Simulation summary

formula	case	theory	remark	change in transition-state energy from the clean surface, with both energies relative to the gas [eV]
reaction Rh(Me-amd)(CO)2* → Rh(CH3NC(CH3)NCH2)(CO)2* + H* on Rh(111) precovered with 1.9 Me-amd per nm²	1.57 nm² cell, Me-amd: N,N'-dimethylacetamidinate	optB88-vdW//rev-vdW-DF2	the same calculation in rev-vdW-DF2 missed its lab check on clean surfaces' barriers; it binds differently on the clean surface	0.20